[DFT (r2SCAN)] 4H-carborundum [P6_3mc], germanium substitutional on carbon (Ge_C), hexagonal C position in the 4H lattice, charge q = +2, 2 unpaired e⁻ (remark: rough, as its electronic state depends on the k-points): distance from Ge to Si (the nearest Si) = 2.19 Å, distance from Ge to Si (the 2nd nearest Si) = 2.23 Å, distance from Ge to Si (the 3rd to 4th nearest Si) = 2.24 Å